DFT results

compound & case & functional & remark & peak electron-impact total ionization cross section (TICS) [Å²] & position of the maximum in the electron ionisation cross-section [eV] \\
\hline
gaseous ReO3Br & name: bromotrioxorhenium & binary-encounter-Bethe (BEB) theory on Hartree-Fock orbitals with an ωB97M-V threshold & not checked against measurements; Hartree-Fock's electronic state may differ from DFT's & 10.4 & 90 \\
gaseous As2H4 & name: diarsane & binary-encounter-Bethe (BEB) theory on Hartree-Fock orbitals with an ωB97M-V threshold & not checked against measurements & 9.79 & 56 \\